Q: What does PBEsol on HSE06 geometries give for the Ge_Al-Mg_Al associate in alpha-alumina (charge +1, spin 1/2, about C1 symmetry, nucleus: O with 4 Al at 1.84 to 2.06 Å, 2.73 Å from the atom with the most spin) (remark: HSE06, which gave the structure, may spread the hole too far)?
A: The isotropic ¹⁷O hyperfine coupling a is -1.11 MHz, the axial ¹⁷O hyperfine coupling b (A∥ = a + 2b) is -8.69 MHz, the quadrupole coupling eQVzz/h of ¹⁷O is 2.10 MHz and the net spin on the atom (in its Voronoi cell) is 0.052 electrons.

Q: What does HSE06 hybrid DFT give for the point defect Ni_Ti in rutile titanium dioxide (charge +1, spin 1/2, about C1 symmetry, nucleus: O with 1 Ni at 1.85 Å and 2 Ti at 1.93 to 2.00 Å, 3.71 Å from the atom with the most spin) (remark: this charge is never the stable one; the ground state is unsure)?
A: The isotropic ¹⁷O hyperfine coupling a is 5.05 MHz, the axial ¹⁷O hyperfine coupling b (A∥ = a + 2b) is 3.08 MHz, the quadrupole coupling eQVzz/h of ¹⁷O is -7.46 MHz, the field-gradient asymmetry η is 0.47, the net spin on the atom (in its Voronoi cell) is -0.013 electrons and the net s spin on the atom (in its PAW sphere) is -0.001 electrons.

Q: What does PBEsol on HSE06 geometries give for the Ti_Hf-O_i associate in monoclinic hafnium oxide (P2_1/c, monoclinic) (charge -1, spin 1/2, about C1 symmetry, nucleus: O with 1 O at 2.03 Å and 3 Hf at 2.08 to 2.22 Å, 2.03 Å from the atom with the most spin) (remark: this charge is never the stable one)?
A: The isotropic ¹⁷O hyperfine coupling a is -34.4 MHz, the axial ¹⁷O hyperfine coupling b (A∥ = a + 2b) is -61.5 MHz, the quadrupole coupling eQVzz/h of ¹⁷O is -4.00 MHz and the net spin on the atom (in its Voronoi cell) is 0.380 electrons.

Task: estimate the PBEsol on HSE06 geometries result for the point defect Pt_Ga in β-gallium oxide (charge 0, spin 1/2, on the Ga site with 6 O at a mean 2.00 Å, about C1 symmetry, nucleus: O with 3 Ga at 1.89 to 2.11 Å and 1 Pt at 2.06 Å, 2.06 Å from the atom with the most spin).
Answer: isotropic ¹⁷O hyperfine coupling a -11.4 MHz, axial ¹⁷O hyperfine coupling b (A∥ = a + 2b) -2.99 MHz, quadrupole coupling eQVzz/h of ¹⁷O -3.27 MHz and net spin on the atom (in its Voronoi cell) 0.016 electrons

Task: estimate the DD-PBE0 on HSE06 geometries result for Sc on Ge's site in rutile GeO2 (P42/mnm) (charge 0, spin 1/2, about Cs symmetry, nucleus: O with 2 Ge at 1.95 to 1.97 Å and 1 Sc at 2.16 Å, with the most spin).
Answer: isotropic ¹⁷O hyperfine coupling a -50.8 MHz, axial ¹⁷O hyperfine coupling b (A∥ = a + 2b) -120 MHz, quadrupole coupling eQVzz/h of ¹⁷O -11.6 MHz and net spin on the atom (in its Voronoi cell) 0.784 electrons

Task: estimate the PBEsol on HSE06 geometries result for the Al_Hf-Sc_Hf associate in HfZrO4 (HZO) (Pc, monoclinic) (polar orthorhombic phase, Hf and Zr in alternate (001) planes, charge -1, spin 1/2, about C1 symmetry, nucleus: O with 1 Al at 1.91 Å, 1 Zr at 2.33 Å and 1 Sc at 2.58 Å, with the most spin) (remark: this charge is never the stable one).
Answer: isotropic ¹⁷O hyperfine coupling a -27.2 MHz, axial ¹⁷O hyperfine coupling b (A∥ = a + 2b) -92.2 MHz, quadrupole coupling eQVzz/h of ¹⁷O -9.28 MHz and net spin on the atom (in its Voronoi cell) 0.615 electrons

Task: estimate the PBEsol on HSE06 geometries result for the La_Zr-N_O associate in monoclinic zirconia (P2_1/c, monoclinic) (charge +1, spin 1/2, on the O site with 3 Zr at a mean 2.09 Å, about C1 symmetry, nucleus: O with 3 Zr at 2.08 to 2.12 Å, 2.7 Å from the atom with the most spin).
Answer: isotropic ¹⁷O hyperfine coupling a -9.60 MHz, axial ¹⁷O hyperfine coupling b (A∥ = a + 2b) -6.22 MHz, quadrupole coupling eQVzz/h of ¹⁷O -0.97 MHz and net spin on the atom (in its Voronoi cell) 0.039 electrons

Task: estimate the HSE06 hybrid DFT result for the Cu_Zn-Li_i associate in B4 zinc oxide (charge +1, spin 1/2, about C1 symmetry, nucleus: O with 1 Cu at 1.96 Å and 3 Zn at 2.00 to 2.02 Å, 1.96 Å from the atom with the most spin).
Answer: isotropic ¹⁷O hyperfine coupling a -34.7 MHz, axial ¹⁷O hyperfine coupling b (A∥ = a + 2b) -13.8 MHz, quadrupole coupling eQVzz/h of ¹⁷O -1.97 MHz, field-gradient asymmetry η 0.32, net spin on the atom (in its Voronoi cell) 0.076 electrons and net s spin on the atom (in its PAW sphere) 0.005 electrons

Q: What does PBEsol on HSE06 geometries give for Al on La's site next to a vacancy of O in hexagonal La2O3 (P-3m1) (charge +1, spin 1/2, on the O site with 6 La at a mean 2.73 Å, about Cs symmetry, nucleus: O with 1 Al at 1.80 Å and 3 La at 2.52 to 2.68 Å, 5.4 Å from the atom with the most spin, mean of 2 alike)?
A: The isotropic ¹⁷O hyperfine coupling a is -8.16 MHz, the axial ¹⁷O hyperfine coupling b (A∥ = a + 2b) is -1.03 MHz, the quadrupole coupling eQVzz/h of ¹⁷O is -1.38 MHz and the net spin on the atom (in its Voronoi cell) is 0.039 electrons.

Q: What does r2SCAN on HSE06 geometries give for N on O's site next to a vacancy of In in InGaZnO4 (P2/m) (Ga and Zn ordered in rows, charge +1, spin 1/2, on the In site with 6 O at a mean 2.19 Å and the O site with 1 Ga and 3 In at a mean 2.15 Å, about C1 symmetry, nucleus: O with 1 N at 1.37 Å and 2 In at 2.21 to 2.26 Å, 1.37 Å from the atom with the most spin) (remark: in a test radical the isotropic part was over 25% off the all-electron value)?
A: The isotropic ¹⁷O hyperfine coupling a is -29.5 MHz and the axial ¹⁷O hyperfine coupling b (A∥ = a + 2b) is -24.9 MHz.

Q: What does PBEsol on HSE06 geometries give for the As_Si-Zr_Si associate in alpha-quartz silica (charge 0, spin 1/2, about C1 symmetry, nucleus: O with 1 Si at 1.63 Å and 1 As at 1.79 Å, 1.79 Å from the atom with the most spin) (remark: this charge is never the stable one)?
A: The isotropic ¹⁷O hyperfine coupling a is -121 MHz, the axial ¹⁷O hyperfine coupling b (A∥ = a + 2b) is -30.1 MHz, the quadrupole coupling eQVzz/h of ¹⁷O is -6.06 MHz and the net spin on the atom (in its Voronoi cell) is 0.183 electrons.

Task: estimate the HSE06 hybrid DFT result for P on Si's site next to P on Si's site in HfSiO4 (I41/amd) (charge +1, spin 1/2, about C1 symmetry, nucleus: O with 1 P at 1.60 Å and 2 Hf at 2.23 to 2.29 Å, 1.6 Å from the atom with the most spin) (remark: this charge is never the stable one).
Answer: isotropic ¹⁷O hyperfine coupling a -20.6 MHz, axial ¹⁷O hyperfine coupling b (A∥ = a + 2b) -4.59 MHz, quadrupole coupling eQVzz/h of ¹⁷O -5.92 MHz, field-gradient asymmetry η 0.42, net spin on the atom (in its Voronoi cell) 0.028 electrons and net s spin on the atom (in its PAW sphere) 0.002 electrons